Simulation summary

1. w-GaN:B with B at 8.33% of cation sites, (0001) film at +2% biaxial strain, one quasi-random Ga44B4N48 cell, lowest unconstrained path found for polarization reversal in 48 formula units: DFT (r2SCAN) (remark: not checked against measurements) switching barrier Eb 100.8 meV per formula unit
2. ZrO₂ (polar orthorhombic Pca2₁) doped with Y on 6.25% of the cation sublattice and charge-balanced by vacancies on 1.56% of O sites, (001) film at -3% biaxial strain, one quasi-random Zr30Y2O63 cell, uniform polarization reversal with oxygen crossing the cation planes, through Pbcm: DFT (r2SCAN) (remark: not checked against measurements) switching barrier Eb 111.4 meV per formula unit, energy difference between the reversed and initial states at fixed dopant positions 2.0 meV per formula unit, half the switched polarization along c 65.7 μC cm⁻²
3. wurtzite GaN with Ca on 25% of the cation sites and Ta on 12.5% of the cation sites, stress-free, one quasi-random Ga30Ca12Ta6N48 cell, uniform polarization reversal through the layered hexagonal structure: DFT (PBEsol) (remark: not checked against measurements) switching barrier Eb 194.1 meV per formula unit, energy difference between the reversed and initial states at fixed dopant positions 12.0 meV per formula unit, half the switched polarization along c 116.9 μC cm⁻²
4. Hf₀.₅Zr₀.₅O₂ (polar orthorhombic Pca2₁) doped with Ni on 9.38% of the cation sublattice and charge-balanced by vacancies on 4.69% of O sites, stress-free, one quasi-random Zr15Hf14Ni3O61 cell, lowest unconstrained path found for polarization reversal in 32 formula units: r2SCAN+rVV10 (remark: not checked against measurements) switching barrier Eb 49.7 meV per formula unit
5. HfO₂:Sn (Pca2₁, Sn on 3.12% of cation sites), stress-free, one quasi-random Hf31SnO64 cell, uniform polarization reversal with the polar and spacer layers swapping roles: DFT (PBEsol) (remark: not checked against measurements) switching barrier Eb 79.7 meV per formula unit, energy difference between the reversed and initial states at fixed dopant positions -0.1 meV per formula unit, half the switched polarization along c 53.7 μC cm⁻²
6. Hf₀.₅Zr₀.₅O₂ (polar orthorhombic Pca2₁) doped with Ga on 6.25% of the cation sublattice and charge-balanced by vacancies on 1.56% of O sites, (111) film at -1% biaxial strain, one quasi-random Hf15Zr15Ga2O63 cell, lowest unconstrained path found for polarization reversal in 32 formula units: r2SCAN+rVV10 (remark: not checked against measurements) switching barrier Eb 23.4 meV per formula unit
7. polar orthorhombic (Pca21) HfO2 with Sn on 6.25% of the cation sites and uncompensated vacancies on 1.56% of the O sites, stress-free, one quasi-random Hf30Sn2O63 cell, uniform polarization reversal through the tetragonal structure: DFT (r2SCAN) (remark: not checked against measurements; the tetragonal structure is distorted) switching barrier Eb 70.3 meV per formula unit, energy difference between the reversed and initial states at fixed dopant positions 28.4 meV per formula unit, half the switched polarization along c 46.7 μC cm⁻²
8. w-GaN:Y with Y at 33.3% of cation sites, (0001) film at -1% biaxial strain, one quasi-random Ga32Y16N48 cell, lowest unconstrained path found for polarization reversal in 48 formula units: DFT (r2SCAN) (remark: not checked against measurements) switching barrier Eb 48.8 meV per formula unit
9. Zn and Hf co-doped wurtzite GaN (16.7% and 16.7% of cation sites, respectively), stress-free, one quasi-random Ga32Zn8Hf8N48 cell, lowest unconstrained path found for polarization reversal in 48 formula units: r2SCAN+rVV10 (remark: not checked against measurements) switching barrier Eb 87.3 meV per formula unit
10. polar orthorhombic ZrO₂ containing Si on 3.12% of cation sites and uncompensated V_O on 1.56% of O sites, stress-free, one quasi-random Zr31SiO63 cell, uniform polarization reversal through the tetragonal structure: HSE06 on r2SCAN+rVV10 geometries (remark: not checked against measurements) switching barrier Eb 19.2 meV per formula unit
11. HfO₂ (polar orthorhombic Pca2₁) doped with Ba on 3.12% of the cation sublattice and charge-balanced by vacancies on 1.56% of O sites, (111) film at -1% biaxial strain, one quasi-random Hf31BaO63 cell, uniform polarization reversal with oxygen crossing the cation planes, through Pbcm: r2SCAN+rVV10 (remark: not checked against measurements) switching barrier Eb 151.7 meV per formula unit, energy difference between the reversed and initial states at fixed dopant positions -2.6 meV per formula unit, half the switched polarization along c 63.6 μC cm⁻², spontaneous polarization along the film normal 37.4 μC cm⁻²
12. polar orthorhombic HfO₂ containing Si on 3.12% of cation sites and uncompensated V_O on 1.56% of O sites, stress-free, one quasi-random Hf31SiO63 cell, lowest unconstrained path found for polarization reversal in 32 formula units: DFT (PBEsol) (remark: not checked against measurements; the saddle is unconfirmed; a path that begins at a vacancy wasn't tried) switching barrier Eb 85.6 meV per formula unit
13. Hf₀.₅Zr₀.₅O₂ (Pca2₁), (111) film at -3% biaxial strain, one quasi-random Hf16Zr16O64 cell, lowest unconstrained path found for polarization reversal in 32 formula units: HSE06 on r2SCAN+rVV10 geometries (remark: not checked against measurements; the path passes a structure below both polar states) switching barrier Eb 24.0 meV per formula unit
14. HfO₂ (polar orthorhombic, No. 29) doped with La and Ta on 12.5% and 12.5% of the cation sites respectively, stress-free, one quasi-random Hf24La4Ta4O64 cell, uniform polarization reversal with the polar and spacer layers swapping roles: r2SCAN+rVV10 (remark: not checked against measurements; the polar phase is strongly distorted) switching barrier Eb 26.2 meV per formula unit, energy difference between the reversed and initial states at fixed dopant positions -16.2 meV per formula unit, half the switched polarization along c 40.4 μC cm⁻²
15. polar orthorhombic (Pca21) ZrO2 with La on 3.12% of the cation sites, Y on 3.12% of the cation sites and compensating vacancies on 1.56% of the O sites, stress-free, one quasi-random Zr30LaYO63 cell, uniform polarization reversal with the polar and spacer layers swapping roles: r2SCAN+rVV10 (remark: not checked against measurements) switching barrier Eb 39.0 meV per formula unit, energy difference between the reversed and initial states at fixed dopant positions 18.4 meV per formula unit, half the switched polarization along c 47.4 μC cm⁻²
16. ZrO₂ (polar orthorhombic Pca2₁) doped with Gd on 6.25% of the cation sublattice and charge-balanced by vacancies on 1.56% of O sites, (111) film at 0% biaxial strain, one quasi-random Zr30Gd2O63 cell, lowest unconstrained path found for polarization reversal in 32 formula units: HSE06 on r2SCAN+rVV10 geometries (remark: not checked against measurements) switching barrier Eb 15.5 meV per formula unit